Computed values

Task: estimate the rev-vdW-DF2 result for SnReSe₄ (P2/m, monoclinic) (P = 0.5 GPa).
Answer: maximum first-shell bond length around rhenium 2.544 Å and volume change -2.361 %

Q: What does PBEsol give for La₃ReO₈ (Cmcm, orthorhombic) (uniaxial strain ε = +0.5% along [100])?
A: The maximum first-shell bond length around rhenium is 1.947 Å and the average strain perpendicular to the loading direction is -0.206 %.

Q: What does PBE+D3(BJ) give for Mo₃ReS₆Se₂ (Cm, monoclinic) ((100) in-plane biaxial strain of -0.75%)?
A: The maximum first-shell bond length around rhenium is 2.541 Å and the ε_⊥ (normal to the (100) plane) is 0.337 %.

Q: What does PBEsol give for TaVRe (Imma) (+1% uniaxial strain along [001])?
A: The maximum first-shell bond length around rhenium is 2.564 Å and the average strain perpendicular to the loading direction is -0.383 %.

Task: estimate the PBEsol result for W₃Re (Immm, orthorhombic) (uniaxial strain ε = +3% along [001]).
Answer: maximum first-shell bond length around rhenium 2.788 Å and average strain perpendicular to the loading direction -0.820 %

Q: What does PBE+D3(BJ) give for TiMo2ReS8 (Pmm2) (-0.5% biaxial strain in the (010) plane)?
A: The maximum first-shell bond length around rhenium is 2.391 Å and the ε_⊥ (normal to the (010) plane) is 0.068 %.

Task: estimate the PBE result for Re₃B (Cmcm, orthorhombic) (P = 12 GPa).
Answer: maximum first-shell bond length around rhenium 2.228 Å and volume change -2.998 %

Task: estimate the PBE+D3(BJ) result for Mo₃ReS₈ (Imm2, orthorhombic) ((001) in-plane biaxial strain of +1%).
Answer: maximum first-shell bond length around rhenium 2.407 Å and ε_⊥ (normal to the (001) plane) -0.282 %

Task: estimate the rev-vdW-DF2 result for PtReS₄ (P2/m, monoclinic) (P = 4 GPa).
Answer: maximum first-shell bond length around rhenium 2.389 Å and volume change -6.403 %

Q: What does PBE give for YRe₂SiC (Cmcm, orthorhombic) ((001) in-plane biaxial strain of -2%)?
A: The maximum first-shell bond length around rhenium is 1.925 Å and the ε_⊥ (normal to the (001) plane) is 1.890 %.

Q: What does PBE give for ReMoO₅ (Cc, monoclinic) ((100) in-plane biaxial strain of +2%)?
A: The maximum first-shell bond length around rhenium is 2.089 Å and the ε_⊥ (normal to the (100) plane) is -1.290 %.

Task: estimate the r2SCAN+D3(BJ) result for WMo2ReS8 (Pmm2) (+2% uniaxial strain along [100]).
Answer: maximum first-shell bond length around rhenium 2.399 Å and average strain perpendicular to the loading direction -0.484 %

Task: estimate the r2SCAN result for TaReSi (Ima2, orthorhombic) ((100) in-plane biaxial strain of +1.5%) (remark: doubtful: a label or description may not fit the structure that was computed).
Answer: maximum first-shell bond length around rhenium 3.020 Å

Task: estimate the PBE+D3(BJ) result for WReSe₄ (Cm, monoclinic) ((100) in-plane biaxial strain of +1.6%).
Answer: maximum first-shell bond length around rhenium 2.544 Å and ε_⊥ (normal to the (100) plane) -1.257 %

Q: What does PBE give for ReAl₆ (Cmcm, orthorhombic) (uniaxial strain ε = +0.8% along [100])?
A: The maximum first-shell bond length around rhenium is 2.689 Å.

Q: What does PBE+D3(BJ) give for Re₃S₄Cl (P1̄, triclinic) ((001) in-plane biaxial strain of -3%)?
A: The maximum first-shell bond length around rhenium is 2.664 Å and the ε_⊥ (normal to the (001) plane) is 2.551 %.